Calculated properties

rev-vdW-DF2//r2SCAN+rVV10 run on OH-terminated amorphous SiO₂ (4.1 OH nm⁻²), reaction O-[C3H9Si]* + MoF6 → O-MoF5* + [C3H9Si]F at a full inhibitor layer of (dimethylamino)trimethylsilane (bound by SiMe3(NMe2) + H* → SiC3H9* + C2H7N; 2.8 per nm²), in-plane cell area 1.45 nm² (remark: not checked against measurements; one patch of a glass that a learned potential made; the slab has a lower form) finished: ΔE‡ relative to the separated reactants = 1.61 eV, E_a from the adsorbed state = 1.88 eV, reaction energy from the separated reactants to the adsorbed products = -0.25 eV, reaction energy to the fully separated products, referenced to the separated reactants = -0.11 eV